DFT results

formula & case & functional & remark & activation energy of the reaction from the adsorbed state, from the local Arrhenius slope at 250 °C [eV] & log10 of the first-order rate constant for reaction of the adsorbed species, in s⁻¹, at 250 °C & common logarithm of the rate coefficient for the reverse process (per second) at 250 °C & log10 of the reactive sticking probability at 250 °C \\
\hline
methyl-terminated amorphous SiO2 (model SiOCH, 2.8 Si-CH3 nm⁻² and 1.4 OH nm⁻²) with MoF6 chemisorbed via O-H* + MoF6 → O-MoF5* + HF & reaction MoF5* + H2 → MoHF4* + HF, 1.45 nm² cell, gas at 10 Pa & transition-state theory on HSE06-D3(BJ)//r2SCAN+rVV10 & not checked against measurements; one patch of a glass that a learned potential made; the slab may have a lower form & 1.61 & -5.9 & 5.1 & -18.0 \\